First-principles data

Calculations on Cs2K4BiP in P4/mmm with r2SCAN+rVV10 yield a mass per unit volume of 3.75 g/cm^3, a signed distance to the hull of all other phases (positive above) of 16 meV atom⁻¹ and a crystal binding energy relative to isolated atoms of 1.86 eV atom⁻¹.

With r²SCAN, we obtain for HgTaS3 in Cmcm a mass per unit volume of 7.73 g/cm^3, a crystal binding energy relative to isolated atoms of 4.13 eV atom⁻¹ and a DOS(EF) of 0.36 per eV per atom.

With r²SCAN, we obtain for HfIrBe in Pnma a mass per unit volume of 14.52 g/cm^3, a crystal binding energy relative to isolated atoms of 6.59 eV atom⁻¹ and a DOS(EF) of 0.51 per eV per atom.

With r2SCAN+rVV10, we obtain for BaSrAgSb in F-43m a mass per unit volume of 5.72 g/cm^3, a signed distance to the hull of all other phases (positive above) of 81 meV atom⁻¹ and a crystal binding energy relative to isolated atoms of 3.35 eV atom⁻¹.

Calculations on KNi2Te2 in I4/mmm with LDA yield a mass per unit volume of 6.26 g/cm^3 and a DOS(EF) of 0.82 per eV per atom.

Calculations on half-Heusler TmPtSb with r²SCAN yield a mass per unit volume of 11.69 g/cm^3 and a signed distance to the hull of all other phases (positive above) of -210 meV atom⁻¹.

With rev-vdW-DF2, we obtain for PtBr2 in C2/m a mass per unit volume of 7.14 g/cm^3. As measured, PtBr2 (phase not stated) has a density of 6.65 g/cm³ (298 K).

Calculations on RbVF3 in P63/mmc with r2SCAN+U yield a mass per unit volume of 3.89 g/cm^3.

Calculations on Li7SbS2 in Immm with PBE yield a mass per unit volume of 2.32 g/cm^3, a signed distance to the hull of all other phases (positive above) of 112 meV atom⁻¹ and a crystal binding energy relative to isolated atoms of 2.97 eV atom⁻¹.

Calculations on CaNi3B2 in P6/mmm with r²SCAN yield a mass per unit volume of 6.03 g/cm^3, a signed distance to the hull of all other phases (positive above) of 30 meV atom⁻¹, a crystal binding energy relative to isolated atoms of 5.09 eV atom⁻¹ and a DOS(EF) of 0.42 per eV per atom.

Calculations on WS2 in R3m with PBE yield a mass per unit volume of 6.25 g/cm^3, a signed distance to the hull of all other phases (positive above) of -833 meV atom⁻¹ and a crystal binding energy relative to isolated atoms of 5.67 eV atom⁻¹. As measured, WS2 (P63/mmc) has a cohesive energy of 5.78 eV per atom. As measured, WS2 (tungstenite, P63/mmc) has a density of 7.7325 g/cm³ (X-ray).

Calculations on Li2MgGe in F-43m with PBE yield a mass per unit volume of 2.74 g/cm^3, a crystal binding energy relative to isolated atoms of 2.45 eV atom⁻¹ and a DOS(EF) of 0.04 per eV per atom.

With r²SCAN, we obtain for LuFeGa5 in P4/mmm a mass per unit volume of 8.18 g/cm^3, a signed distance to the hull of all other phases (positive above) of -15 meV atom⁻¹, a crystal binding energy relative to isolated atoms of 3.67 eV atom⁻¹ and a DOS(EF) of 0.25 per eV per atom.

Calculations on Rb2CuMoF6 in Fm-3m with PBE yield a mass per unit volume of 4.50 g/cm^3, a signed distance to the hull of all other phases (positive above) of 209 meV atom⁻¹ and a crystal binding energy relative to isolated atoms of 4.04 eV atom⁻¹.

Calculations on Rb2PaTaSe6 in P63mc with r2SCAN+rVV10 yield a mass per unit volume of 5.67 g/cm^3, a signed distance to the hull of all other phases (positive above) of 45 meV atom⁻¹ and a crystal binding energy relative to isolated atoms of 4.59 eV atom⁻¹.

With r2SCAN+rVV10, we obtain for BeZr6Br12 in R-3 a mass per unit volume of 4.95 g/cm^3, a signed distance to the hull of all other phases (positive above) of -42 meV atom⁻¹ and a crystal binding energy relative to isolated atoms of 4.52 eV atom⁻¹.

Calculations on LaNi4CuH6 in P3m1 with r²SCAN yield a mass per unit volume of 7.04 g/cm^3, a signed distance to the hull of all other phases (positive above) of 119 meV atom⁻¹, a crystal binding energy relative to isolated atoms of 3.60 eV atom⁻¹ and a DOS(EF) of 0.22 per eV per atom.

With r2SCAN+U, we obtain for ZnV2O4 in I41/a a mass per unit volume of 5.16 g/cm^3 and a signed distance to the hull of all other phases (positive above) of -50 meV atom⁻¹. In experiments on ZnV2O4 (Fd-3m), the density is 5100 kg/m³.

Calculations on Na2TiMoO6 in R3 with r²SCAN yield a mass per unit volume of 4.21 g/cm^3, a signed distance to the hull of all other phases (positive above) of 53 meV atom⁻¹ and a crystal binding energy relative to isolated atoms of 5.46 eV atom⁻¹.

With r2SCAN+U, we obtain for MnFeO2(OH)2 in P21 a mass per unit volume of 4.34 g/cm^3.

Calculations on InNbO4 in Pnc2 with r2SCAN+U yield a mass per unit volume of 6.19 g/cm^3 and a signed distance to the hull of all other phases (positive above) of 24 meV atom⁻¹.

With r²SCAN, we obtain for CsYF3 in Pm-3m (nonmagnetic calculation) a mass per unit volume of 4.75 g/cm^3, a crystal binding energy relative to isolated atoms of 4.73 eV atom⁻¹ and a DOS(EF) of 0.87 per eV per atom.

Calculations on CaFe2O4 in C2/c with r2SCAN+U yield a mass per unit volume of 4.18 g/cm^3 and a signed distance to the hull of all other phases (positive above) of 58 meV atom⁻¹. Experiment gives CaFe2O4 (Pnma) a density of 4.68 g/cm³.

Calculations on Hf3TiGe2 in P42/mmc with r²SCAN yield a mass per unit volume of 10.88 g/cm^3, a signed distance to the hull of all other phases (positive above) of 56 meV atom⁻¹, a crystal binding energy relative to isolated atoms of 5.97 eV atom⁻¹ and a DOS(EF) of 0.43 per eV per atom.

With r²SCAN, we obtain for NaSnAs in P63mc a mass per unit volume of 3.97 g/cm^3 and a crystal binding energy relative to isolated atoms of 2.78 eV atom⁻¹.

Calculations on PH2Cl in P21/c with r2SCAN+D4 yield a mass per unit volume of 1.67 g/cm^3 and a signed distance to the hull of all other phases (positive above) of 96 meV atom⁻¹.

With r²SCAN, we obtain for Rb2NbSbO6 in Fm-3m a mass per unit volume of 6.12 g/cm^3, a signed distance to the hull of all other phases (positive above) of 66 meV atom⁻¹ and a crystal binding energy relative to isolated atoms of 4.92 eV atom⁻¹.

Calculations on CsPrSe2 in R-3m with PBE yield a mass per unit volume of 5.00 g/cm^3 and a signed distance to the hull of all other phases (positive above) of -93 meV atom⁻¹.

Calculations on Sr2Sn in Fm-3m with r²SCAN yield a mass per unit volume of 3.80 g/cm^3, a signed distance to the hull of all other phases (positive above) of 16 meV atom⁻¹ and a crystal binding energy relative to isolated atoms of 3.02 eV atom⁻¹. Experimentally, Sr2Sn (NiSiTi type, Pnma) has a density of 4.29 g/cm³ (X-ray diffraction).

Calculations on Li2AuF6 in P42/mnm with r²SCAN yield a mass per unit volume of 5.19 g/cm^3 and a crystal binding energy relative to isolated atoms of 3.34 eV atom⁻¹.

Calculations on BaMn3O4 in I-42m with r2SCAN+U yield a mass per unit volume of 5.10 g/cm^3 and a signed distance to the hull of all other phases (positive above) of 96 meV atom⁻¹.

Calculations on Sr2AlTaO6 in I4/m with PBE yield a mass per unit volume of 6.57 g/cm^3, a signed distance to the hull of all other phases (positive above) of -26 meV atom⁻¹ and a crystal binding energy relative to isolated atoms of 6.41 eV atom⁻¹.